* clean Cu(111) vs. amorphous SiO2 with 4.1 OH/nm², initial uptake of MoCl5 after the inhibitor 3-hexyne (100 Pa; a full layer wherever it stays), precursor gas at 10 Pa: transition-state theory on optB88-vdW//r²SCAN+rVV10 (no better than guessing on published processes) (remark: r2SCAN+rVV10 missed its lab check on sticking probabilities; first steps on ideal surfaces, not a film's selectivity; one patch of a glass that a learned potential made; the slab has a lower form; this approach missed its lab check on selectivity; uptake on Cu(111) is rough; uptake on SiO2 may be too low) log10 of the uptake rate on Cu(111) over that on SiO2 (250 °C) 0.0, log10 of the uptake rate on Cu(111) over that on SiO2 (400 °C) 0.4, log10 of the uptake rate on Cu(111) over that on SiO2 (550 °C) 0.3
* aqueous Si–H cleavage reaction between H3PO4 and Si(OSiH3)3-H (a molecular model of the native oxide layer on Si), with 3 extra explicit water molecules and 1 M etchant, via an associative route: ωB97M-V/C-PCM//B3LYP-D4 (remark: this method missed its lab check) Gibbs energy of the reactant complex relative to the separated reactants (25 °C) 39.5 kJ/mol, Gibbs energy of the intermediate relative to the separated reactants (adduct, 25 °C) 68.8 kJ/mol, Gibbs energy of the second transition state relative to the separated reactants (Si-H breaks and H transfer, 25 °C) 115.7 kJ/mol, Gibbs energy of the product complex relative to the separated reactants (25 °C) -66.2 kJ/mol
* amorphous InGaZnO4 (cooled at 270 K/ps), Ga atom (bonded to 4 O; 3.56 Å from the defect) at interstitial H (charge -1; as a hydroxyl; nearest metals Zn at 2.4 Å, Zn at 2.5 Å, In at 2.7 Å, In at 2.8 Å and Ga at 3.2 Å): r2SCAN (remark: not checked against measurements; a learned potential made the glass; metals trap two of the electrons, and in HSE06 such forms are almost never as stable as charge +1; without the cell's charged background, about 0.2 eV higher per unit of positive charge; with the core hole its sign may differ) initial-state Ga 1s binding-energy shift (relative to its element's mean in the defect-free film) -0.12 eV, initial-state Ga 1s binding-energy shift (relative to the same atom without the defect) -0.06 eV
* F-covered monoclinic HfO2(-111), 18.3 F atoms/nm², reaction Hf(CH3CN)2* + 4 F* → Hf vacancy + HfF4(CH3CN)2(g) at a top Hf atom (originally bonded to already come out onto the surface, 6.3 Å from its site, and has 6 F), rebuilt surface geometry, in-plane cell area 1.31 nm²: rev-vdW-DF2//r²SCAN+rVV10 (remark: not checked against measurements; the surface has many rebuilt forms, and lower ones may exist; the surface is metastable, as it has a lower form) desorption energy of the etch product 3.56 eV